Task: estimate the DD-RSH-CAM result for Pt at an interstitial site in 3C-GaP (remark: a lower state may be missing; a further charge may be stable; a charge may not be stable; this method missed its lab check).
Answer: upper limit of the stable charge-state range 2 e

Q: What does DFT-HSE06 give for Nb on Sb's site in rhombohedral Sb2Te3 (space group R-3m) (remark: a charge may not be stable; this method missed its lab check)?
A: The upper limit of the stable charge-state range is 2 e.

Q: What does DFT-HSE06 give for substitutional Ni on the In site in InAl3P4 (space group P-43m) (ordered phase of the alloy) (remark: this method missed its lab check)?
A: The upper limit of the stable charge-state range is 0.00 e.

Q: What does DD-RSH-CAM give for substitutional vanadium on the Sb site in BiSbTe3 (space group P2/m) (ordered phase of the alloy) (remark: a further charge may be stable; this method missed its lab check)?
A: The upper limit of the stable charge-state range is 0.00 e and the lowest stable charge state is -1 e.

Q: What does DD-RSH-CAM give for substitutional Sb on the Mg site in normal spinel MgAl2O4?
A: The upper limit of the stable charge-state range is 3 e and the lowest stable charge state is -1 e.

Task: estimate the DD-RSH-CAM result for Pd at an interstitial site in Ge4Se3S (space group P-1) (ordered phase of the alloy) (remark: a lower state may be missing; a further charge may be stable; a charge may not be stable; this method missed its lab check).
Answer: upper limit of the stable charge-state range 2 e

Q: What does r2SCAN with HSE06 band edges give for Rh on La's site in rhombohedral LaAlO3 (space group R-3c) (remark: a further charge may be stable)?
A: The upper limit of the stable charge-state range is 2 e.

Task: estimate the DD-RSH-CAM result for substitutional Co on the Al site in sapphire (Al2O3) (remark: a further charge may be stable; this method missed its lab check).
Answer: upper limit of the stable charge-state range 2 e

Task: estimate the DFT-HSE06 result for C on Zn's site in MgZn3Se4 (space group P-43m) (an ordered alloy) (remark: a further charge may be stable).
Answer: upper limit of the stable charge-state range 2 e

Task: estimate the DD-RSH-CAM result for Mg at an interstitial site in Zn4SeS3 (space group P-43m) (ordered phase of the alloy) (remark: a lower state may be missing; a further charge may be stable; this method missed its lab check).
Answer: upper limit of the stable charge-state range 2 e

Task: estimate the DD-RSH-CAM result for Ru on Ge's site in Ge4SeS3 (space group P-1) (an ordered alloy, on the 2i site with 3 S neighbours at a mean 2.44 Å).
Answer: upper limit of the stable charge-state range 0.00 e

Q: What does r2SCAN with HSE06 band edges give for substitutional Ca on the Ti site in tetragonal perovskite BaTiO3 (remark: the perfect host is probably unstable at 0 K; a further charge may be stable)?
A: The upper limit of the stable charge-state range is 0.00 e and the lowest stable charge state is -2 e.